Calculated properties

According to r²SCAN, SnZr$_{2}$HfO$_{8}$ in P$\bar{4}$2m (remark: doubtful: it includes the strain energy of another functional's geometry) has a mixing energy relative to HfZr$_{3}$O$_{8}$ and HfSn$_{3}$O$_{8}$ in the P$\bar{4}$2m structure of -16.26 meV atom⁻¹.